DFT results

When the In0.75Al0.25As0.75Sb0.25/Al0.75Ga0.25As0.25Sb0.75 heterojunction, pseudomorphic on GaSb(001) is calculated with HSE06 with spin–orbit coupling, the electron barrier from the first layer into the second is 0.874 eV, the hole barrier from the first layer into the second is -0.0914 eV, the calculated first layer's gap is 0.531 eV and the calculated second layer's gap is 1.31 eV.
We ran HSE06 with spin–orbit coupling on InP/CdS0.8125Se0.1875 on InP(110) (remark: this method failed a lab check: barrier for electrons) and found that its electron barrier from the first layer into the second is -0.208 eV.
When the InP/Hg0.5Cd0.5S heterojunction, pseudomorphic on InP(110) is calculated with HSE06 with spin–orbit coupling (remark: this method failed a lab check: barrier for electrons), the electron barrier from the first layer into the second is -0.638 eV.
When the β-Al0.5Ga1.5O3/β-Al0.75Ga1.25O3 heterojunction, pseudomorphic on β-Al0.5Ga1.5O3(−201) is calculated with a dielectric-dependent hybrid with spin–orbit coupling, the electron barrier from the first layer into the second is 0.244 eV, the calculated first layer's gap is 5.55 eV and the calculated second layer's gap is 5.89 eV.